[rVV10] rhombohedral C1 S14 [No. 166] (remark: without LO-TO splitting): highest Γ-point phonon frequency = 1484 cm^-1
[DFT (PBEsol)] tetragonal Y-Au-Pd compound Y2AuPd3 [No. 99] (remark: without LO-TO splitting): highest Γ-point phonon frequency = 173 cm^-1
[SevenNet-0 (machine-learned potential)] tetragonal F2 I2 Mg1 Rb2 [No. 139] (remark: without LO-TO splitting): highest Γ-point phonon frequency = 262 cm^-1
[PET-OMat-S (machine-learned potential)] Li2Ni3As [R-3m] (remark: without LO-TO splitting): highest Γ-point phonon frequency = 378 cm^-1
[SOGGA] orthorhombic Na2 Si1 Sr1 Te4 [No. 23] (remark: without LO-TO splitting): highest Γ-point phonon frequency = 348 cm^-1
[PET-OMat-S (machine-learned potential)] tetragonal ordered CoS0.5Se0.5 [No. 122] (remark: without LO-TO splitting): highest Γ-point phonon frequency = 409 cm^-1
[SevenNet-0 (machine-learned potential)] monoclinic V3WTi2C6 (vanadium tungsten titanium carbide) [No. 12] (remark: without LO-TO splitting): highest Γ-point phonon frequency = 687 cm^-1
[DFT (PBEsol)] tetragonal Fe-Pt-Rh compound FePt2Rh [No. 119] (remark: without LO-TO splitting): highest Γ-point phonon frequency = 205 cm^-1
[MACE-MPA-0 (machine-learned potential)] hexagonal SrAl2P2 (strontium aluminum phosphide) [No. 194] (remark: without LO-TO splitting): highest Γ-point phonon frequency = 406 cm^-1
[HSE06 hybrid DFT] hexagonal Sc3SnO2 (scandium tin oxide) [No. 194] (remark: without LO-TO splitting): highest Γ-point phonon frequency = 418 cm^-1
[MACE-MPA-0 (machine-learned potential)] hexagonal U-Hg compound UHg2 [No. 191], (0001) biaxial strain, ε = +2.4% (remark: without LO-TO splitting): highest Γ-point phonon frequency = 103 cm^-1
[DFT (PBEsol)] orthorhombic InWN3 (indium tungsten nitride) [No. 26] (remark: without LO-TO splitting): highest Γ-point phonon frequency = 879 cm^-1